[r²SCAN+SOC] La7Sr (100) (space group #71), 9.2 Å thick: work function = 2.75 eV
[DFT (PBEsol)] TiAg2Al (space group P4/mmm), (110) surface, 8.4 Å film: work function = 4.26 eV
[r2SCAN meta-GGA] ScAgZnAl (space group F-43m), (110) surface, 6.8 Å film: work function = 4.19 eV
[vdW-DF-C09] Ni2P2Ta, (11-20) slab, roughly 15 angstroms thick, using the ordered phase's crystallographic axes, outermost nickel atoms replaced by cobalt: work function = 4.74 eV